Calculated properties

crystal, space group, theory, formation energy [eV/atom]
Mg7ReO6(O2)5, P1, r2SCAN, -1.76
Zr7TiV16O56, R-3, PBE0, -2.81